| Formula | Case | Method | Remark | Result |
|---|---|---|---|---|
| reaction CH3NH2* → CH3* + NH2* on Si/Ti-terminated C54-TiSi2(131) (axes a < b < c) | - | harmonic transition-state theory on optB88-vdW//rev-vdW-DF2 | the same calculation in rev-vdW-DF2 missed its lab check on barriers | log10 of the rate constant of the forward reaction in s⁻¹ at 200 °C -6.2; log10 of the rate constant of the forward reaction in s⁻¹ at 300 °C -3.0; log10 of the rate constant of the forward reaction in s⁻¹ at 400 °C -0.7; log₁₀(k_−1/s⁻¹), reverse step, per site with θ = 1 for each reacting adsorbate, T = 300 °C -6.4; log10 of the reaction probability per incident gas molecule at 300 °C -5.3 |
| reaction AlH2(Me-amd)* → AlH(Me-amd)* + H* on Rh(111) | Me-amd: N,N'-dimethylacetamidinate | harmonic transition-state theory on rev-vdW-DF2 | this method missed its lab check on barriers; a bond is so stretched that an adsorbate may be little more than its pieces; the path may not begin at the reactant's pose; no saddle was found on the path | log10 of the rate constant of the forward reaction in s⁻¹ at 200 °C 13.0; log10 of the rate constant of the forward reaction in s⁻¹ at 300 °C 13.1; log10 of the rate constant of the forward reaction in s⁻¹ at 400 °C 13.1 |